Compound & Case & Method & H–La bond length at the defect [Å] & net integrated spin magnetization [Bohr magnetons] \\
\hline
cubic CaF2 & La(Ca)-H(i) complex, charge state 0, C_4v symmetry & r²SCAN & 2.297 & 0 \\